Computed values

r²SCAN predicts that W_Ti at the C49-TiSi2(010)/Si(001) interface (1.69×10¹⁴ cm⁻²) (remark: the contact is strongly strained; an idealized interface; this method failed its lab check) has an energy of an interstitial in Si away from the interface, relative to the main interface site of 4.11 eV, a layer-resolved impurity site energy, titanium site, atomic layer 2 of C49-TiSi2, vs. main interface site of 0.00 eV and an energy cost of moving the impurity from the main interface site to a substitutional Ti site in the bulk of C49-TiSi2 of 0.91 eV.
r2SCAN+rVV10 predicts that Cmcm LaRh(010) on R-3c Al2O3(0001) (remark: this method failed a lab check: work of separation) has a W_sep of 2.23 J m⁻².
r2SCAN+rVV10 gives Pmmn Cu3Sn(100) on I-42d CuGaTe2(110) (remark: this method failed a lab check: work of separation) a W_sep of 0.81 J m⁻².
a dielectric-dependent hybrid with spin–orbit coupling gives β-Al1.5In0.5O3/β-Ga2O3 on β-Ga2O3(010) a conduction band lineup (β-Ga2O3 measured from β-Al1.5In0.5O3) of -0.812 eV, a computed energy gap of β-Al1.5In0.5O3 of 6.079 eV and a computed energy gap of β-Ga2O3 of 5.041 eV.
r2SCAN+rVV10 gives Fdd2 Sr3P4(010) on F-43m ZnS(110) a W_sep of 0.94 J m⁻², a shortest interatomic distance across the interface of 2.34 Å and an interfacial dipole shift of -1.16 eV.
r2SCAN+rVV10 gives P21212 Pd7Se4(110) on I4/m Ba2CaWO6(101) a shortest interatomic distance across the interface of 2.10 Å and an interfacial dipole shift of 2.99 eV.
r2SCAN with HSE06 band edges gives Mg on Ga2AsP(110) (remark: this method failed a lab check: a barrier's change between two contacts on one III–V crystal; this method failed a lab check: a barrier's change between two nitrides or other such compounds on Si or Ge) a Φ_Bn of 1.03 eV and a Φ_Bp of 0.78 eV.
r2SCAN+rVV10 gives Immm CsO(010) on F-43m GaSb(111)A a W_sep of 0.71 J m⁻², a shortest interatomic distance across the interface of 2.04 Å and an interfacial dipole shift of -2.45 eV.
HSE06 with r2SCAN's spin-orbit shift predicts that the 2D heterostructure HfS2/MoSSe has a computed energy gap of MoSSe of 1.938 eV and a computed energy gap of HfS2 of 2.007 eV.
r2SCAN with HSE06 band edges gives the 4H-SiC(000-1)–IrSi interface (remark: this method failed its lab check) a Φ_Bn of 2.12 eV and a Φ_Bp of 1.02 eV.
r²SCAN predicts that the α-Ga2O3(0001)–ScNi interface has an energy per unit interface area of -5.10 J m⁻².
r2SCAN with hybrid band edges predicts that amorphous Al0.9Si0.1O1.55 on GaN (remark: a learned potential made the glass; this method failed a lab check: barrier for electrons) has a conduction band lineup (Al0.9Si0.1O1.55 measured from GaN) of 2.674 eV.
HSE06 with spin–orbit coupling predicts that CdSe/Al0.3125Ga0.6875Sb on GaSb(110) (remark: this method failed a lab check: barrier for electrons) has a conduction band lineup (Al0.3125Ga0.6875Sb measured from CdSe) of 1.001 eV.
r2SCAN+rVV10 predicts that F-43m ZnS(110) on F-43m ScAuSn(110) has a W_sep of 1.03 J m⁻², a shortest interatomic distance across the interface of 2.48 Å and an interfacial dipole shift of 0.67 eV.
r2SCAN+rVV10 predicts that P-3m1 Sb2Te(0001) on Ibam SiS2(100) (remark: this method failed a lab check: work of separation) has a W_sep of 0.14 J m⁻².
r2SCAN+rVV10 predicts that Pnnm NiSb2(010) on Cmcm Sr3Sn2O7(001) (remark: this method failed a lab check: work of separation) has a W_sep of 0.95 J m⁻².
HSE predicts that C in place of Si at the interface of NiSi(001) on Si(001) (1.12×10¹⁴ per cm²) (remark: another sort of site lies lower; an idealized interface; the same calculation in r2SCAN failed its lab check) has a dopant-induced shift of the electron Schottky barrier of -0.05 eV.
r²SCAN gives an amorphous Al0.6Sm0.4O1.5/GaN gate stack (remark: a learned potential made the glass) a density of the dielectric of 4.942 g cm⁻³ and an optical dielectric constant of the insulator of 3.218.
r2SCAN+rVV10 gives I4_1/amd Mo2N(101) on I-42m Zr3GeO8(101) a shortest interatomic distance across the interface of 1.95 Å and an interfacial dipole shift of 0.08 eV.
r2SCAN+rVV10 predicts that ZrSe2 monolayer/Td-WTe2 has a work of adhesion W_adh for rigid separation of 0.262 J m⁻², a height of the monolayer above the substrate surface of 3.391 Å, a contact work function of 4.515 eV and an E_vac(with sheet) − E_vac(without sheet) of 0.666 eV.
r2SCAN+rVV10 gives the Ir(111)/Pt2Si(101) (ThH2 type) interface a W_sep of 3.22 J m⁻², a work of adhesion (limited to the metal's work of cohesion) of 3.22 J m⁻², an equilibrium wetting angle θ_eq of 84 degrees and an interfacial spacing d of 2.17 Å.
r2SCAN+rVV10 with HSE06 band edges gives the I-42d CdSnP2(100)/P6_3mc InN(11-20) heterojunction a valence band lineup (CdSnP2 measured from InN) of 0.65 eV and a conduction band lineup (CdSnP2 measured from InN) of 1.16 eV.
r2SCAN+rVV10 gives P6_3/mmc Sr(10-11) on Pnnm FeSe2(101) a shortest interatomic distance across the interface of 2.84 Å and an interfacial dipole shift of -2.15 eV.
r2SCAN+rVV10 gives the Sn(100)/Ca-terminated CaSnO3(010) (orthorhombic perovskite type) interface an interfacial spacing d of 2.63 Å.